triclinic Ti3Te5 (P-1), neutral Ti vacancy (site 4 of 4), cell size N_atoms = 32 / r2SCAN / mean density of states in a window of roughly ±0.4 eV centred on E_F 0.606 states/eV per atom
tetragonal BaInP (P4/nmm) / SCAN+rVV10 / mean density of states in a window of roughly ±0.4 eV centred on E_F 0.290 states/eV per atom
trigonal Ba6Pt2Au (P-31m), (10-10) facet, 20.5 Å thick film / r2SCAN / calculated E_gap 0.00 eV
monoclinic CSi7 (C2/m), (100) facet, 11.2 Å thick film / MS-B86bl / mean density of states in a window of roughly ±0.2 eV centred on E_F 0.331 states/eV per atom
Al4GaNP4 (Imm2) / PET-MAD-S 1.6 (machine-learned potential) / volume 18.2 Å3/atom
orthorhombic In4TeS3 (Fmm2) / PET-MAD-S 1.6 (machine-learned potential) / E_f -0.52 eV atom⁻¹
Sn4S3SeTe4 (P3m1), neutral Te vacancy (site 1 of 4), 36-atom cell / r2SCAN+D3(BJ) (remark: doubtful: the cells may differ in a second way, such as a distortion that only some of them made, so their differences needn't come from the stated change) / average nearest-neighbor outward relaxation at the defect site 0.014 Å / largest atomic shift in the host crystal 2.613 Å
SiBiSe3 (R-3), In substituting for Si, 1 in 6 / r2SCAN+rVV10 / ΔE_sub 0.70 eV
monoclinic Sn3Ge7Si2 (Cm), Al substitutional on Ge (site 3 of 7), 1 out of 21 / MS0 / mean density of states in a window of roughly ±0.4 eV centred on E_F 0.120 states/eV per atom
Ga2Al2P3As (P3m1) / r2SCAN+D3(BJ) / calculated largest energy gap near the Fermi level 1.722 eV / calculated energy gap between occupied and unoccupied states 1.722 eV
monoclinic Pd4Au2Cu5 (C2/m), (100) facet, 6.4 Å thick film / PBEsol (remark: doubtful) / mean density of states in a window of roughly ±0.2 eV centred on E_F 0.498 states/eV per atom
rhombohedral HgZn2S3 (R3m), (11-20) facet, 5.8 Å thick film / HSE06 / ionization potential 6.62 eV
monoclinic KRbSn2SO2 (C2/m) / HSE06 / calculated E_gap 1.21 eV
trigonal Hf3S2SeTe3 (P31m), 2D slab, 2 ML / TM (remark: doubtful) / workfunction 4.68 eV
Ni2Pt2AlSi7 (Fmm2) / r2SCAN / average distance between Si and its 10 nearest neighbours 2.642 Å
tetragonal V2Se (P4/nmm), I substitutional on Se, 1 out of 8 / rVV10 / mean density of states in a window of roughly ±0.4 eV centred on E_F 0.876 states/eV per atom